Simulation summary

crystal & system & method & remark & ΔE$_{rxn}$ (separated reactants → adsorbed products) [eV] & E(separated products) − E(separated reactants) [eV] & reaction energy for desorption of the gaseous product [eV] \\
\hline
hydroxylated monoclinic ZrO$_{2}$($\bar{1}$11) with 4.5 bridging OH nm⁻² & reaction C4H12NOSi* + H2O → C4H13NOSi + OH* at a full inhibitor layer of bis(dimethylamino)dimethylsilane (bound by SiMe2(NMe2)2 + H* → SiC4H12N* + C2H7N; 2.3 per nm²), 1.33 nm² supercell & HSE06-D3(BJ)//r2SCAN+rVV10 & r2SCAN+rVV10 missed its lab check on layers' densities and losses & -0.15 & 1.41 & 1.56 \\